Calculated properties

Compound; System; Method; Remark; Result
the reactant complex of the gas-phase protolysis Rh(acac)3 + CH3OH → Rh(CH3O)(acac)2 + Hacac; "singlet; Hacac: acetylacetone (enol), acac: acetylacetonate"; r2SCAN-D4//ωB97X-D3(BJ); not checked against measurements; relative enthalpy ΔH at 298 K (isolated reactants taken as zero) -37.0 kJ/mol
β-Ga2O3; tungsten atom occupying a gallium lattice site, energetically preferred configuration in each charge state; DD-r2SCAN; not checked against measurements; "transition level ε(2+/+) measured from the VBM 3.53 eV; pressure coefficient of the energy separation from the VBM up to the (+2/+1) level 4 meV/GPa; pressure coefficient of E_C − ε(+2/+1) 40 meV/GPa"